r²SCAN run on LaCeIr₂Ga₆ (Amm2, no. 38) finished: volume = 19.4 Å³ per atom
GGA-PBEsol run on nickel bismuthide (Cmcm, no. 63), manganese substitutional on nickel (Mn(Ni)), site fraction 1/12 finished: density of states within about 0.4 eV of the Fermi level = 0.656 states/eV per atom, spin polarisation near the Fermi level = -7.59 %, net spin moment of the cell = 3.803 μB, largest spin moment on one atom = 3.323 μB
HSE run on GaGe₂Bi(110) (I4̄2d, no. 122), slab thickness = 4.2 Å (remark: doubtful: it includes the strain energy of another functional's geometry) finished: surface energy = 0.62 J/m²
HSE run on MgAlGaO4 (Imma) finished: energy of mixing from MgAl2O4 and MgGa2O4 in the Fd-3m structure = 7.697 meV/atom